Calculated properties

- polar orthorhombic (Pca21) Hf₀.₅Zr₀.₅O₂ with Si on 3.12% of the cation sites, unstressed, one Zr₁₆Hf₁₅SiO₆₄ SQS, +P to −P along the lowest unconstrained path located, 32 f.u. switched: HSE06 on r2SCAN+rVV10 geometries (remark: not checked against measurements) switching barrier 11.8 meV per formula unit